DFT results

Within transition-state theory on RPBE//r2SCAN+rVV10, the reaction PH3(g) → PH2* + H* (dissociative adsorption) at the two atoms of one dimer (bare Ge and bare Ge) on clean Si(001)-2×1, with its top three layers of Ge (2.36 nm² cell) (remark: r2SCAN+rVV10 missed its lab check on barriers) is found to have a log10 of the reaction rate per free site in s⁻¹ from the gas at 1 Torr and 400 °C of -2.2, a log10 of the reaction rate per free site in s⁻¹ from the gas at 1 Torr and 600 °C of -1.2, a log10 of the reaction rate per free site in s⁻¹ from the gas at 1 Torr and 800 °C of -0.4, a log10 of the reaction rate per free site in s⁻¹ from the gas at 1 Torr and 1000 °C of 0.1, a log₁₀ of the first-order rate constant for reaction from the adsorbed state, in s⁻¹, at 400 °C of 5.8 and a log₁₀ of the first-order rate constant for reaction from the adsorbed state, in s⁻¹, at 600 °C of 7.3.

Within transition-state theory on r2SCAN+rVV10, the etch step (*O)3GeF + H2O(g) → (*O)2GeF(OH) + *OH (H2O breaking the Ge-O back bond; Ge in place of the reacting Si atom) on α-cristobalite SiO2(101) with 4.9 single silanols per nm² (1.63 nm² cell) (remark: this method missed its lab check on barriers; a higher saddle may lie on the way) is found to have a log10 of the reaction rate per free site in s⁻¹ from the gas phase at 1 Torr and 250 °C of -3.8, a log10 of the reaction rate per free site in s⁻¹ from the gas phase at 1 Torr and 600 °C of -1.5, a base-10 logarithm of the first-order rate constant in s⁻¹ for reaction of the adsorbed reactant at 25 °C of -8.6, a base-10 logarithm of the first-order rate constant in s⁻¹ for reaction of the adsorbed reactant at 250 °C of 0.2 and a base-10 logarithm of the first-order rate constant in s⁻¹ for reaction of the adsorbed reactant at 600 °C of 4.8.

The reaction Si2Cl6(g) → Si2Cl5* + Cl* (dissociative adsorption) at two bonded surface atoms (bare Si and bare Si) on otherwise saturated H/Si(110) surface (1.25 nm² cell) was studied in transition-state theory on HSE06-D3(BJ)//r2SCAN+rVV10 (remark: r2SCAN+rVV10 missed its lab check on barriers), where its log10 of the reaction rate per free site (s⁻¹) from the gas phase at 1 Torr and 400 °C equals 1.9, its log10 of the reaction rate per free site (s⁻¹) from the gas phase at 1 Torr and 600 °C equals 1.6, its log10 of the reaction rate per free site (s⁻¹) from the gas phase at 1 Torr and 800 °C equals 1.4, its log10 of the reaction rate per free site (s⁻¹) from the gas phase at 1 Torr and 1000 °C equals 1.3, its log10 of the first-order rate constant in s⁻¹ for barrier crossing from the adsorbed state at 400 °C equals 9.8 and its log10 of the first-order rate constant in s⁻¹ for barrier crossing from the adsorbed state at 600 °C equals 10.3.

Within transition-state theory on HSE06-D3(BJ)//r2SCAN+rVV10, the etch step (*N)SiF3 + MeOH(g) → *NH + SiF3(OCH3)(g) (MeOH breaking the last Si-N back bond; once the site has reacted with 2 HF; the site also has a dative bond) on (0001) face of beta-Si3N4 carrying 6.0 NH2 and 6.0 NH groups per square nanometer (1.50 nm² cell) (remark: r2SCAN+rVV10 missed its lab check on barriers; the reference surface relaxed to a lower form) is found to have a log10 of the reaction rate per free site in s⁻¹ from the gas phase at 1 Torr and 25 °C of -7.5, a log10 of the reaction rate per free site in s⁻¹ from the gas phase at 1 Torr and 250 °C of -4.0, a log10 of the reaction rate per free site in s⁻¹ from the gas phase at 1 Torr and 600 °C of -1.9, a base-10 logarithm of the first-order rate constant in s⁻¹ for reaction of the adsorbed reactant at 25 °C of -5.7, a base-10 logarithm of the first-order rate constant in s⁻¹ for reaction of the adsorbed reactant at 250 °C of 1.4 and a base-10 logarithm of the first-order rate constant in s⁻¹ for reaction of the adsorbed reactant at 600 °C of 5.2.

The ligand transfer F* + SiHCl(CH3)2 → Cl* + SiHF(CH3)2, which hands Cl to a top Hf atom (originally bonded to 5 F and 1 O) on F-covered amorphous HfO2 (6.7 F atoms/nm²) (1.19 nm² cell) was studied in transition-state theory on rev-vdW-DF2//r2SCAN+rVV10 (remark: r2SCAN+rVV10 missed its lab check on barriers; a higher saddle may lie on the way; one patch of a glass that a learned potential made; the barrier may be largely the molecule's release from another site; the surface is metastable, as it has a lower form), where its log10 of the reaction rate per free site (s⁻¹) from the gas at 1 Torr and 150 °C equals -2.6, its log10 of the reaction rate per free site (s⁻¹) from the gas at 1 Torr and 250 °C equals -2.0, its log10 of the reaction rate per free site (s⁻¹) from the gas at 1 Torr and 350 °C equals -1.6, its log10 of the first-order rate constant in s⁻¹ for reaction of the adsorbed reactant at 150 °C equals 0.0, its log10 of the first-order rate constant in s⁻¹ for reaction of the adsorbed reactant at 250 °C equals 2.3 and its log10 of the first-order rate constant in s⁻¹ for reaction of the adsorbed reactant at 350 °C equals 3.9.

Within transition-state theory on RPBE//r2SCAN+rVV10, the reaction SiH4(g) → SiH3* + H* (dissociative adsorption) at two neighbouring top atoms (bare C and bare C) on 4H-SiC(000-1), otherwise H-terminated (0.98 nm² cell) (remark: r2SCAN+rVV10 missed its lab check on barriers; a spin crossing wasn't calculated; its electronic state is in doubt) is found to have a log10 of the reaction rate per free site in s⁻¹ from the gas at 1 Torr and 1100 °C of 1.7, a log10 of the reaction rate per free site in s⁻¹ from the gas at 1 Torr and 1350 °C of 2.1 and a log10 of the reaction rate per free site in s⁻¹ from the gas at 1 Torr and 1600 °C of 2.4.

The reaction SiH4(g) → SiH3* + H* (dissociative adsorption) at the two atoms of one dimer (bare Ge and bare Ge) on otherwise H-saturated Ge(001)(2×1) (2.56 nm² cell) was studied in transition-state theory on rev-vdW-DF2//r2SCAN+rVV10 (remark: r2SCAN+rVV10 missed its lab check on barriers), where its log10 of the reaction rate per free site in s⁻¹ from the gas at 1 Torr and 300 °C equals -0.5, its log10 of the reaction rate per free site in s⁻¹ from the gas at 1 Torr and 400 °C equals 0.1, its log10 of the reaction rate per free site in s⁻¹ from the gas at 1 Torr and 500 °C equals 0.5, its log₁₀ of the first-order rate constant for reaction from the adsorbed state, in s⁻¹, at 300 °C equals 6.6, its log₁₀ of the first-order rate constant for reaction from the adsorbed state, in s⁻¹, at 400 °C equals 7.4 and its log₁₀ of the first-order rate constant for reaction from the adsorbed state, in s⁻¹, at 500 °C equals 8.0.

Within transition-state theory on HSE06-D3(BJ)//r2SCAN+rVV10, the reaction AsH3(g) → AsH2* + H* (dissociative adsorption; AsH2 goes to the Si atom and H to the P atom) at the two atoms of one dimer (bare Si and bare P) on clean (001) surface of silicon with 2×1 periodicity (2.36 nm² cell) (remark: r2SCAN+rVV10 missed its lab check on barriers; its electronic state is in doubt) is found to have a log10 of the reaction rate per free site in s⁻¹ from the gas at 1 Torr and 400 °C of 2.9, a log10 of the reaction rate per free site in s⁻¹ from the gas at 1 Torr and 600 °C of 2.9, a log10 of the reaction rate per free site in s⁻¹ from the gas at 1 Torr and 800 °C of 3.0 and a log10 of the reaction rate per free site in s⁻¹ from the gas at 1 Torr and 1000 °C of 3.1.

Within transition-state theory on HSE06-D3(BJ)//r2SCAN+rVV10 with a ωB97M-V cluster correction, the reaction SiH2Cl2(g) → SiH2Cl* + Cl* (dissociative adsorption; SiH2Cl goes to the Si atom and Cl to the Ga atom) at the two atoms of one dimer (bare Si and bare Ga) on otherwise H-saturated Si(001)(2×1) (2.36 nm² cell) (remark: r2SCAN+rVV10 missed its lab check on barriers) is found to have a log10 of the reaction rate per free site in s⁻¹ from the gas at 1 Torr and 400 °C of 0.5, a log10 of the reaction rate per free site in s⁻¹ from the gas at 1 Torr and 600 °C of 0.8, a log10 of the reaction rate per free site in s⁻¹ from the gas at 1 Torr and 800 °C of 1.1, a log10 of the reaction rate per free site in s⁻¹ from the gas at 1 Torr and 1000 °C of 1.3, a log₁₀ of the first-order rate constant for reaction from the adsorbed state, in s⁻¹, at 400 °C of 7.9 and a log₁₀ of the first-order rate constant for reaction from the adsorbed state, in s⁻¹, at 600 °C of 8.9.